r2SCAN+rVV10 gives the reaction O-H* + SnMe4 → O-SnMe3* + CH4 (first ligand exchange) on hydroxylated wurtzite ZnO(0001) with 5.6×10¹⁴ cm⁻² bridging OH groups (surface cell area 1.08 nm²) (remark: the polar slab has an unscreened field) a new Sn-O bond length in the product of 1.98 angstrom.